Computed values

Task: estimate the DFT (r2SCAN) result for AuGe2 (Pnnm).
Answer: bulk modulus B 84 GPa

Task: estimate the r²SCAN+rVV10 result for cubic PtSnSe (#198).
Answer: bulk modulus B 122 GPa